Relaxed structures from a DFT study of the reaction GeH3CH3(g) → GeH2CH3* + H* (dissociative adsorption; GeH2CH3 goes to the Si rest atom and H to the Si adatom) at an adatom and the nearest rest atom (bare Si and bare Si) on clean Si(111)-2×2 with adatoms

They can include metastable forms and reference structures, such as a clean host or a free molecule. Learned potentials proposed many of the starting structures, and made any amorphous part.

A slab (CGeH18Si99), relaxed in r2SCAN+rVV10 with the first 36 atoms held:
119
Lattice="13.3149 0 0 6.6575 11.5311 0 0 0 30" pbc="T T F"
H 0 0 6
H 6.657 0 6
H 3.329 1.922 6
H 9.986 1.922 6
H 6.658 3.844 6
H 13.315 3.844 6
H 3.329 5.766 6
H 9.986 5.766 6
H 6.657 7.687 6
H 13.315 7.687 6
H 9.986 9.609 6
H 16.644 9.609 6
Si 0 0 7.49
Si 6.657 0 7.49
Si 3.329 1.922 7.49
Si 9.986 1.922 7.49
Si 6.658 3.844 7.49
Si 13.315 3.844 7.49
Si 3.329 5.766 7.49
Si 9.986 5.766 7.49
Si 6.657 7.687 7.49
Si 13.315 7.687 7.49
Si 9.986 9.609 7.49
Si 16.644 9.609 7.49
Si 2.219 0 8.275
Si 8.877 0 8.275
Si 5.548 1.922 8.275
Si 12.205 1.922 8.275
Si 2.219 3.844 8.275
Si 8.877 3.844 8.275
Si 5.548 5.766 8.275
Si 12.205 5.766 8.275
Si 8.877 7.687 8.275
Si 15.534 7.687 8.275
Si 5.548 9.609 8.275
Si 12.205 9.609 8.275
Si 2.213 0.004 10.635
Si 5.548 1.921 10.587
Si 12.208 1.922 10.636
Si 15.528 3.839 10.636
Si 8.876 3.852 10.635
Si 5.555 5.769 10.636
Si 12.204 5.766 10.593
Si 8.875 7.685 10.637
Si 15.533 7.69 10.636
Si 5.549 9.61 10.593
Si 12.212 9.605 10.636
Si 15.534 11.523 10.635
Si 4.449 0.018 11.385
Si 7.746 1.922 11.385
Si 14.421 1.921 11.45
Si 4.45 3.825 11.386
Si 11.107 3.864 11.402
Si 14.4 5.766 11.4
Si 4.45 7.709 11.4
Si 11.107 7.666 11.403
Si 7.743 9.609 11.403
Si 14.426 9.606 11.45
Si 17.766 11.511 11.401
Si 7.769 5.768 11.451
Si 4.465 0.042 13.735
Si 7.712 1.919 13.736
Si 4.468 3.791 13.736
Si 14.404 1.921 13.822
Si 11.132 3.906 13.756
Si 7.777 5.782 13.824
Si 14.35 5.767 13.754
Si 11.131 7.622 13.757
Si 4.475 7.752 13.754
Si 7.696 9.607 13.756
Si 14.434 9.591 13.822
Si 17.792 11.467 13.755
Si 9.997 1.919 14.206
Si 16.64 5.771 14.193
Si 9.982 9.597 14.216
Si 3.316 1.917 14.597
Si 6.666 3.853 14.6
Si 13.32 11.519 14.597
Si 0.004 0.003 14.662
Si 13.318 3.839 14.659
Si 9.981 5.763 14.665
Si 6.66 7.682 14.662
Si 13.318 7.692 14.663
Si 16.637 9.608 14.661
Si 9.991 1.919 16.484
Si 16.642 5.773 16.472
Si 9.988 9.602 16.492
Si 3.283 1.916 16.992
Si 6.681 3.881 16.997
Si 13.335 11.488 16.995
Si 13.231 3.958 17.059
Si 10.129 5.781 17.066
Si 13.251 7.559 17.064
Si 6.605 7.817 17.063
Si 16.789 9.597 17.063
Si 19.893 11.411 17.062
Si 5.547 1.92 17.44
Si 8.982 0.091 17.624
Si 12.093 1.916 17.595
Si 8.985 3.752 17.622
Si 15.566 3.982 17.604
Si 5.414 5.809 17.611
Si 15.59 7.587 17.584
Si 8.94 7.789 17.609
Si 12.071 9.562 17.636
Si 8.904 11.387 17.624
Si 12.207 5.763 18.165
Si 5.551 9.607 18.165
Si 10.008 1.921 18.968
Si 16.637 5.779 18.951
Si 9.976 9.59 19.004
H 5.549 1.899 19.231
H 2.878 1 20.637
H 3 2.776 20.684
Ge 5.287 1.721 20.827
H 5.883 0.356 21.141
C 3.378 1.846 21.107
H 6.086 2.86 21.45
H 3.174 1.834 22.179

A slab (CGeH18Si99, net moment 2 μB), relaxed in r2SCAN+rVV10 with the first 36 atoms held:
119
Lattice="13.3149 0 0 6.6575 11.5311 0 0 0 30" pbc="T T F"
H 0 0 6
H 6.657 0 6
H 3.329 1.922 6
H 9.986 1.922 6
H 6.658 3.844 6
H 13.315 3.844 6
H 3.329 5.766 6
H 9.986 5.766 6
H 6.657 7.687 6
H 13.315 7.687 6
H 9.986 9.609 6
H 16.644 9.609 6
Si 0 0 7.49
Si 6.657 0 7.49
Si 3.329 1.922 7.49
Si 9.986 1.922 7.49
Si 6.658 3.844 7.49
Si 13.315 3.844 7.49
Si 3.329 5.766 7.49
Si 9.986 5.766 7.49
Si 6.657 7.687 7.49
Si 13.315 7.687 7.49
Si 9.986 9.609 7.49
Si 16.644 9.609 7.49
Si 2.219 0 8.275
Si 8.877 0 8.275
Si 5.548 1.922 8.275
Si 12.205 1.922 8.275
Si 2.219 3.844 8.275
Si 8.877 3.844 8.275
Si 5.548 5.766 8.275
Si 12.205 5.766 8.275
Si 8.877 7.687 8.275
Si 15.534 7.687 8.275
Si 5.548 9.609 8.275
Si 12.205 9.609 8.275
Si 2.213 0.003 10.636
Si 5.547 1.922 10.587
Si 12.21 1.922 10.639
Si 15.528 3.841 10.636
Si 8.876 3.853 10.637
Si 5.554 5.771 10.637
Si 12.206 5.766 10.589
Si 8.876 7.686 10.637
Si 15.533 7.689 10.638
Si 5.548 9.608 10.588
Si 12.212 9.604 10.637
Si 15.533 11.522 10.637
Si 4.45 0.019 11.387
Si 7.745 1.922 11.385
Si 4.45 3.825 11.386
Si 11.109 3.865 11.399
Si 14.397 5.765 11.401
Si 11.109 7.662 11.402
Si 17.766 7.713 11.403
Si 7.739 9.609 11.401
Si 17.766 11.509 11.399
Si 1.109 1.922 11.453
Si 7.768 5.77 11.452
Si 14.426 9.605 11.453
Si 4.46 0.043 13.735
Si 7.705 1.922 13.738
Si 4.46 3.802 13.734
Si 14.403 1.923 13.828
Si 11.136 3.915 13.756
Si 7.781 5.792 13.826
Si 14.355 5.77 13.752
Si 11.137 7.627 13.753
Si 4.478 7.749 13.754
Si 7.696 9.606 13.751
Si 14.438 9.585 13.828
Si 17.793 11.461 13.756
Si 9.996 1.922 14.179
Si 16.639 5.777 14.216
Si 9.981 9.598 14.214
Si 3.317 1.922 14.601
Si 6.662 3.864 14.592
Si 13.319 11.513 14.595
Si 0.005 0.002 14.664
Si 13.32 3.843 14.666
Si 9.984 5.769 14.669
Si 6.66 7.686 14.674
Si 13.318 7.689 14.674
Si 16.641 9.607 14.67
Si 10.01 1.924 16.461
Si 16.643 5.781 16.487
Si 9.986 9.595 16.485
Si 3.267 1.926 17.003
Si 6.672 3.91 16.993
Si 13.327 11.474 16.998
Si 13.253 3.975 17.069
Si 10.136 5.802 17.074
Si 13.268 7.565 17.073
Si 6.609 7.811 17.074
Si 16.793 9.576 17.077
Si 6.593 11.403 17.067
Si 5.548 1.927 17.435
Si 8.986 0.089 17.597
Si 12.115 1.924 17.576
Si 8.986 3.758 17.594
Si 15.584 4.009 17.638
Si 5.388 5.823 17.645
Si 15.604 7.563 17.637
Si 8.945 7.811 17.636
Si 12.047 9.553 17.639
Si 8.927 11.37 17.629
Si 12.214 5.772 18.174
Si 5.557 9.606 18.175
Si 10.007 1.924 18.893
Si 16.638 5.781 19.066
Si 9.983 9.596 19.057
H 5.601 2.052 19.151
H 2.789 1.357 20.391
H 5.611 0.022 20.549
Ge 5.287 1.503 20.655
H 3.279 3.011 20.845
C 3.449 1.949 21.024
H 6.317 2.292 21.452
H 3.242 1.722 22.07

A slab (CGeH18Si99), relaxed in r2SCAN+rVV10 with the first 36 atoms held:
119
Lattice="13.3149 0 0 6.6575 11.5311 0 0 0 30" pbc="T T F"
H 0 0 6
H 6.657 0 6
H 3.329 1.922 6
H 9.986 1.922 6
H 6.658 3.844 6
H 13.315 3.844 6
H 3.329 5.766 6
H 9.986 5.766 6
H 6.657 7.687 6
H 13.315 7.687 6
H 9.986 9.609 6
H 16.644 9.609 6
Si 0 0 7.49
Si 6.657 0 7.49
Si 3.329 1.922 7.49
Si 9.986 1.922 7.49
Si 6.658 3.844 7.49
Si 13.315 3.844 7.49
Si 3.329 5.766 7.49
Si 9.986 5.766 7.49
Si 6.657 7.687 7.49
Si 13.315 7.687 7.49
Si 9.986 9.609 7.49
Si 16.644 9.609 7.49
Si 2.219 0 8.275
Si 8.877 0 8.275
Si 5.548 1.922 8.275
Si 12.205 1.922 8.275
Si 2.219 3.844 8.275
Si 8.877 3.844 8.275
Si 5.548 5.766 8.275
Si 12.205 5.766 8.275
Si 8.877 7.687 8.275
Si 15.534 7.687 8.275
Si 5.548 9.609 8.275
Si 12.205 9.609 8.275
Si 2.213 0.005 10.636
Si 5.55 1.921 10.588
Si 12.208 1.922 10.637
Si 15.527 3.838 10.636
Si 8.877 3.85 10.635
Si 5.555 5.767 10.636
Si 12.204 5.764 10.592
Si 8.875 7.684 10.636
Si 15.532 7.691 10.636
Si 5.548 9.611 10.592
Si 12.212 9.607 10.636
Si 15.534 11.524 10.636
Si 4.448 0.019 11.387
Si 7.747 1.922 11.388
Si 4.448 3.823 11.388
Si 11.108 3.864 11.403
Si 7.769 5.767 11.45
Si 14.4 5.766 11.398
Si 4.45 7.708 11.397
Si 11.107 7.666 11.399
Si 7.743 9.609 11.4
Si 17.766 11.511 11.403
Si 14.421 1.921 11.453
Si 14.426 9.607 11.45
Si 4.472 0.05 13.74
Si 7.723 1.92 13.738
Si 4.472 3.788 13.74
Si 14.407 1.921 13.827
Si 11.133 3.902 13.756
Si 7.777 5.78 13.822
Si 14.349 5.764 13.752
Si 11.132 7.618 13.754
Si 17.79 7.755 13.751
Si 7.694 9.609 13.754
Si 14.434 9.595 13.823
Si 17.791 11.471 13.756
Si 10.004 1.921 14.233
Si 16.641 5.771 14.183
Si 9.984 9.599 14.195
Si 3.318 1.919 14.611
Si 6.671 3.85 14.602
Si 13.326 11.524 14.603
Si 0.004 0.003 14.664
Si 13.318 3.839 14.663
Si 9.981 5.763 14.663
Si 6.661 7.681 14.656
Si 13.319 7.692 14.657
Si 16.638 9.609 14.661
Si 9.985 1.915 16.504
Si 16.637 5.771 16.462
Si 9.983 9.602 16.473
Si 3.297 1.92 17.01
Si 6.685 3.867 16.994
Si 13.346 11.505 16.997
Si 13.22 3.949 17.063
Si 10.125 5.761 17.062
Si 13.246 7.55 17.06
Si 6.594 7.821 17.059
Si 16.783 9.609 17.061
Si 19.877 11.42 17.064
Si 5.552 1.921 17.503
Si 12.077 1.918 17.628
Si 8.981 3.739 17.645
Si 15.555 3.979 17.601
Si 5.415 5.803 17.596
Si 15.588 7.596 17.571
Si 8.934 7.775 17.584
Si 12.078 9.569 17.61
Si 8.894 11.394 17.607
Si 8.983 0.096 17.65
Si 12.201 5.758 18.165
Si 18.858 9.608 18.164
Si 16.629 5.785 18.911
Si 9.975 9.593 18.925
Si 10.007 1.913 19.049
H 5.75 1.899 19.307
H 7.368 4.391 20.46
H 7.735 1.34 20.739
Ge 6.402 2.083 20.807
H 5.655 4.498 20.921
C 6.597 3.986 21.113
H 5.403 1.422 21.756
H 6.884 4.151 22.152

A slab (CGeH18Si99), relaxed in r2SCAN+rVV10 with the first 36 atoms held:
119
Lattice="13.3149 0 0 6.6575 11.5311 0 0 0 30" pbc="T T F"
H 0 0 6
H 6.657 0 6
H 3.329 1.922 6
H 9.986 1.922 6
H 6.658 3.844 6
H 13.315 3.844 6
H 3.329 5.766 6
H 9.986 5.766 6
H 6.657 7.687 6
H 13.315 7.687 6
H 9.986 9.609 6
H 16.644 9.609 6
Si 0 0 7.49
Si 6.657 0 7.49
Si 3.329 1.922 7.49
Si 9.986 1.922 7.49
Si 6.658 3.844 7.49
Si 13.315 3.844 7.49
Si 3.329 5.766 7.49
Si 9.986 5.766 7.49
Si 6.657 7.687 7.49
Si 13.315 7.687 7.49
Si 9.986 9.609 7.49
Si 16.644 9.609 7.49
Si 2.219 0 8.275
Si 8.877 0 8.275
Si 5.548 1.922 8.275
Si 12.205 1.922 8.275
Si 2.219 3.844 8.275
Si 8.877 3.844 8.275
Si 5.548 5.766 8.275
Si 12.205 5.766 8.275
Si 8.877 7.687 8.275
Si 15.534 7.687 8.275
Si 5.548 9.609 8.275
Si 12.205 9.609 8.275
Si 2.214 0.006 10.637
Si 5.55 1.922 10.589
Si 12.207 1.922 10.636
Si 8.876 3.849 10.637
Si 15.528 3.838 10.637
Si 5.555 5.767 10.636
Si 12.205 5.764 10.589
Si 8.874 7.684 10.636
Si 15.531 7.691 10.637
Si 12.213 9.608 10.637
Si 18.862 9.61 10.589
Si 15.533 11.525 10.637
Si 4.45 0.02 11.392
Si 7.743 1.921 11.395
Si 4.449 3.823 11.391
Si 11.11 3.866 11.401
Si 14.4 5.765 11.397
Si 4.45 7.708 11.395
Si 11.109 7.667 11.395
Si 7.742 9.609 11.396
Si 17.767 11.508 11.401
Si 14.418 1.922 11.452
Si 7.769 5.766 11.452
Si 14.427 9.608 11.454
Si 4.476 0.057 13.747
Si 7.714 1.922 13.745
Si 4.476 3.787 13.745
Si 11.133 7.617 13.749
Si 17.79 7.758 13.75
Si 14.401 1.922 13.825
Si 11.13 3.903 13.751
Si 7.777 5.778 13.824
Si 14.345 5.761 13.752
Si 7.687 9.614 13.751
Si 14.434 9.596 13.829
Si 17.787 11.472 13.751
Si 9.996 1.922 14.218
Si 16.641 5.771 14.177
Si 9.983 9.602 14.175
Si 3.306 1.922 14.61
Si 6.671 3.855 14.623
Si 13.329 11.52 14.627
Si 13.313 0.005 14.668
Si 13.314 3.839 14.669
Si 9.981 5.764 14.661
Si 6.661 7.682 14.652
Si 13.318 7.691 14.657
Si 16.64 9.611 14.666
Si 9.99 1.921 16.487
Si 16.632 5.779 16.455
Si 9.976 9.602 16.452
Si 6.678 0.008 17.03
Si 3.334 1.923 17.01
Si 6.677 3.835 17.022
Si 13.212 3.948 17.072
Si 10.127 5.752 17.06
Si 13.241 7.547 17.061
Si 6.587 7.824 17.055
Si 16.784 9.623 17.067
Si 19.869 11.426 17.071
Si 8.989 0.12 17.645
Si 12.056 1.921 17.638
Si 8.986 3.724 17.637
Si 15.556 3.972 17.589
Si 5.422 5.793 17.582
Si 15.587 7.607 17.576
Si 8.931 7.768 17.571
Si 12.079 9.579 17.587
Si 8.896 11.403 17.588
Si 5.548 1.922 17.68
Si 12.196 5.761 18.177
Si 18.86 9.609 18.172
Si 16.638 5.78 18.874
Si 9.974 9.589 18.869
Si 9.996 1.925 19.063
H 6.475 3.487 20.072
H 8.715 5.66 20.19
H 7.192 6.58 20.153
C 7.826 5.932 20.76
Ge 6.849 4.335 21.292
H 8.137 6.485 21.646
H 5.555 4.722 22.008
H 7.695 3.474 22.224

A slab (CGeH18Si99), relaxed in r2SCAN+rVV10 with the first 36 atoms held:
119
Lattice="13.3149 0 0 6.6575 11.5311 0 0 0 30" pbc="T T F"
H 0 0 6
H 6.657 0 6
H 3.329 1.922 6
H 9.986 1.922 6
H 6.658 3.844 6
H 13.315 3.844 6
H 3.329 5.766 6
H 9.986 5.766 6
H 6.657 7.687 6
H 13.315 7.687 6
H 9.986 9.609 6
H 16.644 9.609 6
Si 0 0 7.49
Si 6.657 0 7.49
Si 3.329 1.922 7.49
Si 9.986 1.922 7.49
Si 6.658 3.844 7.49
Si 13.315 3.844 7.49
Si 3.329 5.766 7.49
Si 9.986 5.766 7.49
Si 6.657 7.687 7.49
Si 13.315 7.687 7.49
Si 9.986 9.609 7.49
Si 16.644 9.609 7.49
Si 2.219 0 8.275
Si 8.877 0 8.275
Si 5.548 1.922 8.275
Si 12.205 1.922 8.275
Si 2.219 3.844 8.275
Si 8.877 3.844 8.275
Si 5.548 5.766 8.275
Si 12.205 5.766 8.275
Si 8.877 7.687 8.275
Si 15.534 7.687 8.275
Si 5.548 9.609 8.275
Si 12.205 9.609 8.275
Si 2.216 0.007 10.637
Si 5.548 1.922 10.589
Si 12.213 1.922 10.637
Si 2.215 3.837 10.637
Si 8.873 3.85 10.637
Si 5.555 5.766 10.637
Si 12.205 5.765 10.589
Si 8.873 7.681 10.637
Si 15.53 7.694 10.637
Si 5.548 9.609 10.589
Si 12.213 9.61 10.637
Si 15.531 11.525 10.637
Si 4.45 0.021 11.394
Si 7.743 1.922 11.394
Si 4.45 3.823 11.394
Si 11.108 3.864 11.394
Si 14.401 5.766 11.394
Si 4.45 7.708 11.394
Si 11.108 7.667 11.393
Si 7.743 9.61 11.394
Si 17.766 11.51 11.394
Si 1.11 1.922 11.46
Si 7.767 5.766 11.46
Si 14.425 9.61 11.46
Si 4.476 0.067 13.747
Si 7.69 1.923 13.747
Si 4.477 3.777 13.747
Si 11.134 3.91 13.747
Si 14.348 5.766 13.748
Si 11.135 7.621 13.746
Si 4.476 7.755 13.747
Si 7.69 9.611 13.747
Si 17.792 11.464 13.746
Si 1.109 1.923 13.836
Si 7.767 5.767 13.834
Si 14.425 9.611 13.836
Si 9.987 1.921 14.172
Si 3.329 5.765 14.172
Si 9.987 9.609 14.172
Si 0.004 0.007 14.657
Si 3.321 1.922 14.656
Si 13.318 3.838 14.657
Si 6.661 3.851 14.656
Si 9.979 5.766 14.654
Si 6.661 7.682 14.654
Si 13.319 7.695 14.656
Si 16.637 9.61 14.657
Si 13.318 11.526 14.657
Si 9.983 1.927 16.445
Si 16.642 5.771 16.446
Si 9.983 9.615 16.446
Si 6.585 0.127 17.06
Si 3.473 1.925 17.058
Si 6.583 3.722 17.057
Si 13.24 3.973 17.06
Si 10.131 5.77 17.054
Si 13.238 7.564 17.058
Si 6.585 7.815 17.054
Si 16.791 9.613 17.059
Si 19.896 11.407 17.06
Si 8.932 0.098 17.572
Si 12.093 1.924 17.571
Si 8.93 3.754 17.568
Si 15.588 3.942 17.57
Si 5.438 5.769 17.573
Si 15.587 7.597 17.568
Si 8.93 7.783 17.571
Si 12.093 9.611 17.571
Si 8.929 11.439 17.571
Si 5.547 1.924 18.174
Si 12.202 5.769 18.175
Si 5.55 9.608 18.177
Si 9.983 1.93 18.85
Si 16.645 5.77 18.849
Si 9.982 9.606 18.852
H 7.827 6.029 19.603
H 5.908 3.938 20.844
Ge 7.854 5.552 21.062
H 8.988 4.54 21.201
C 6.148 4.748 21.534
H 5.36 5.499 21.488
H 8.158 6.764 21.938
H 6.193 4.347 22.546
